Calculated properties

Crystal	Symmetry	Case	Theory	Remark	Result
a free-standing (001) film of 6 cation layers cut from tetragonal (P42/nmc) ZrO2	-	indexed on a 3.6 × 3.6 × 5.2 Å cell, with 2 HF taken up on each face per 26 Å² cell	r2SCAN on r2SCAN+rVV10 geometries	not checked against measurements; it may have no barrier to the lower form; sensitive to the arrangement of H; only metastable	magnitude of the difference between its faces' vacuum levels 0.01 eV
gas-phase electron-impact dissociative ionization e + PdCl2 → PdCl⁺ + Cl + 2e	-	-	CCSD(T)//ωB97X-D3(BJ)	not checked against measurements	thermochemical threshold energy at 0 K 11.96 eV
amorphous In-Ga oxide (In:Ga = 1:1)	-	O atom (bonded to 2 In and 1 Ga; 2.99 Å from the defect) at an O vacancy (charge +2; the missing O was bonded to 1 In and 2 Ga; nearest metals Ga at 1.7 Å, Ga at 1.8 Å, In at 2.1 Å, Ga at 3.0 Å and Ga at 3.2 Å)	r2SCAN meta-GGA	such values missed their lab check; a learned potential made the glass	quadrupole coupling C_Q of ¹⁷O 5.28 MHz; field-gradient asymmetry η 0.45
wurtzite AlN alloyed with Zn and Si at 16.7% and 16.7% of the cation sites, respectively	-	(0001) film at -3% biaxial strain, one quasi-random Al32Zn8Si8N48 cell	r2SCAN meta-GGA	the same calculation in r2SCAN+rVV10 missed its lab check	optical permittivity perpendicular to c 4.39; optical permittivity along c 4.68
gas-phase dissociative ionization e⁻ + AlHPh → AlH⁺ + Ph + 2 e⁻	-	-	B2GP-PLYP-D3(BJ)//ωB97X-D3(BJ)	not checked against measurements	thermochemical threshold energy at 0 K 10.62 eV
reaction MoO(PhMe)* → MoO* + PhMe* on Mo(110)	-	-	harmonic transition-state theory on rev-vdW-DF2	this method missed its lab check on barriers; the saddle has no imaginary mode on a rigid slab	log10 of the forward rate constant in s⁻¹ (200 °C) 3.3; log10 of the forward rate constant in s⁻¹ (300 °C) 5.0; log10 of the forward rate constant in s⁻¹ (400 °C) 6.2; log10 of the backward rate constant in s⁻¹ (300 °C, per site at unit coverages) 7.4
gaseous AsH2(CF3)	-	name: (trifluoromethyl)arsine	ωB97M-V//ωB97X-D3(BJ)	-	As 4p share of the orbital emptied by vertical ionization 64 %; As 4s share of the orbital emptied by vertical ionization 14 %; F 2p share of the orbital emptied by vertical ionization 10 %; H 1s share of the orbital emptied by vertical ionization 6 %; root-mean-square radius of the orbital emptied by vertical ionization 1.6 Å
adsorbed cobalt cluster of 4 atoms on single-layer MoSe2	-	unreacted with the surface	HSE06+D3(BJ)//r2SCAN+rVV10	the same calculation in r2SCAN+rVV10 missed its lab check; rests on an intact structure that is metastable against reacting with the surface; the program warned about an electronic state	energy of the heaped or upright form less the flat-lying form 0.23 eV
fluorine interstitial defect in amorphous In-Ga-Zn oxide of metal composition In:Ga:Zn = 1:1:4	-	at a site where it rests at charge -1 as a fluoride ion, with F bonded to Ga at 2.05 Å, In at 2.22 Å, Fermi level at the conduction band minimum, against ½F2	HSE06 (relaxed in HSE06)	a learned potential made the glass; not checked against measurements; one site in one model; includes a lasting rearrangement of the glass	formation energy (charge -1) -3.20 eV
baddeleyite-type TiO2 with 5 Hf for Ti in 8 formula units	-	one quasi-random cell, stress-free, space group P1	r2SCAN+rVV10	not checked against measurements; the baddeleyite-type cell's phonons weren't tested	mean bond length of Hf 2.108 Å; effective coordination number of Hf 6.7; mean bond length of Ti 2.013 Å; effective coordination number of Ti 6.1
cubic BAs	F-43m	C on B's site, neutral, 1 unpaired electron, 1e20 defects/cm³	PBEsol (partly with r2SCAN force constants) + T-matrix and Boltzmann transport	the same calculation in r2SCAN missed its lab check; leaves out scattering by the defect's spin or reorientation; rough, as its electronic state depends on the k-points; sensitive to a small gap between the defect's levels	lattice thermal conductivity at 200 K 325 W/(m K); lattice thermal conductivity at 400 K 208 W/(m K); lattice thermal conductivity at 600 K 158 W/(m K)
monoclinic HfO2	-	H_i-H_i complex, charge 0, C1 symmetry, local vibrational mode: the 4th highest of 4, mainly a rattling of the whole H2 molecule	r2SCAN meta-GGA	-	harmonic wavenumber 971 cm-1
chlorine transfer from adsorbed SiCl3 to the Si-terminated (10-11) surface of hexagonal MoSi2 to form adsorbed SiCl2	-	-	optB88-vdW//rev-vdW-DF2	the same calculation in rev-vdW-DF2 missed its lab check; the saddle is mainly another motion than the bond's breaking	activation barrier from the adsorbed reactant 0.36 eV
TiN(100) (clean surface)	-	reaction [C6H13S]* + Ru(EtCp)2 → EtCp* + [C6H13S]Ru(EtCp) (Ru(EtCp)2 = bis(ethylcyclopentadienyl)ruthenium) at a full inhibitor layer of hexanethiol (bound by HexSH → C6H13S* + ½ H2; 5.6 per nm²), 1.78 nm² cell, gas at 10 Pa	transition-state theory on rev-vdW-DF2//r2SCAN+rVV10	not checked against measurements; a surface atom is drawn up, over an unknown barrier; from a constrained structure, not a true saddle; its electronic state is in doubt; the final products' energy is unknown; with estimated vibrations	log10 of the net rate per site in s⁻¹, ignoring competing reactions (150 °C) -126.3; log10 of the net rate per site in s⁻¹, ignoring competing reactions (250 °C) -102.4; log10 of the net rate per site in s⁻¹, ignoring competing reactions (350 °C) -86.1
β-Si3N4	P63/m	point defect Ag_i, with the pure elements as reservoirs	rev-vdW-DF2 with HSE06 band edges	a lower state may be missing; not checked against measurements	formation energy with Fermi level in mid gap 3.03 eV; most stable charge with Fermi level in mid gap 1 e
CO* on Co/Si-terminated CoSi(100) with Si* preadsorbed at 13.7 nm⁻²	-	1.17 nm² cell	optB88-vdW//rev-vdW-DF2	the same calculation in rev-vdW-DF2 missed its lab check on clean surfaces; an adsorbed state may be short-lived	adsorption energy (negative if bound) -0.49 eV; change in adsorption energy from the clean surface (positive if weaker) 1.56 eV
clean Si(001)-(2×1) surface	-	band of the symmetric Si-Cl stretch of Cl bonded to Si (mixed with the motion of the slab's own bonds; Si-Si stretch of Si bonded to three Cl and Si; one mode per cell) at the reacting site after the step SiHCl3(g) → SiCl3* + H* (at the two atoms of one dimer (bare Si and bare Si)), 2.4 nm² cell	r2SCAN+rVV10	the product may have lower forms; less sure, as it couples to atoms that were held	share of the named motion in the band 32 %
amorphous InGaZnO4 with a low mass density of 5.24 g cm⁻³	-	O atom (bonded to 2 Ga and 1 Zn; 3.72 Å from the defect) at interstitial H (charge +1; as a hydroxyl; nearest metals In at 2.6 Å, Zn at 2.7 Å, Zn at 2.7 Å, Zn at 2.7 Å and Ga at 3.3 Å)	LAK on r2SCAN geometries	such values missed their lab check; a learned potential made the glass	quadrupole coupling C_Q of ¹⁷O 4.95 MHz
amorphous In-Ga-Zn oxide (In:Ga:Zn = 2:1:1)	-	In atom (neighbours O at 2.03, 2.11, 2.13 and 2.38 Å; nearest metal In at 3.14 Å; 1.42 Å from the defect) with the most spin in its sphere at an O vacancy (charge +1; the missing O was bonded to 3 In and 1 Zn; nearest metals In at 1.4 Å, In at 2.5 Å, In at 2.6 Å, Zn at 2.6 Å and Zn at 3.6 Å)	HSE06 on r2SCAN geometries	a learned potential made the glass; it may ionize in a larger cell; this form is never the stable one in HSE06	net s spin on the atom (in its PAW sphere) 0.146 electrons; net p spin on the atom (in its PAW sphere) 0.049 electrons; net d spin on the atom (in its PAW sphere) 0.003 electrons
gas-phase ion-pair formation e⁻ + RuCpMe(CO)2 → RuMe(CO)2⁺ + Cp⁻ + e⁻	-	-	B2GP-PLYP-D3(BJ)//ωB97X-D3(BJ)	not checked against measurements	thermochemical threshold energy at 0 K 9.94 eV
aqueous cleavage of the Hf-O bond of Hf(OH)3-OAl(OH)2(H2O) (a cluster model of doped or mixed HfO2) by OH⁻	-	3 further explicit waters, etchant at 1 mol/L, hydrolysis	PBE0-D3(BJ)/SMD//B3LYP-D4	this method missed its lab check; the change with temperature is unreliable; the metal has fewer neighbors than in many solids, so may react far more easily than its film; the metal may hold too few waters; ωB97M-V's barriers on metals are below measured ones; forms with a further bridge, which can be much lower, were left out	log10 of the Eyring rate per bond in s⁻¹ (80 °C, 1 mol/L of etchant) 7.0
SiBr2 adsorbed on Si-terminated NbSi2(10-12)	-	-	detailed balance with unit sticking on rev-vdW-DF2	this method missed its lab check on binding energies	log10 of the desorption rate constant in s⁻¹ (200 °C) -4.5; log10 of the desorption rate constant in s⁻¹ (300 °C) -0.8; log10 of the desorption rate constant in s⁻¹ (400 °C) 1.8
wurtzite GaN	P63mc	point defect As_N, charge +1, spin 1/2, about C1 symmetry, nucleus: Ga with 3 N at 1.92 to 1.93 Å and 1 As at 2.28 Å, 2.28 Å from the atom with the most spin	HSE06 hybrid DFT	the isotropic part lacks core polarization	isotropic ⁶⁹Ga hyperfine coupling a -53.4 MHz; axial ⁶⁹Ga hyperfine coupling b (A∥ = a + 2b) 1.48 MHz
the gas-phase reaction ZrCl4 + HF → ZrFCl3 + HCl	-	-	CCSD(T)//PBE0-D3(BJ)	not checked against measurements; the reactants first form a complex; the barrier from the reactants' complex may be much higher	activation enthalpy at 298 K (one step, from separated reactants) 5.5 kJ/mol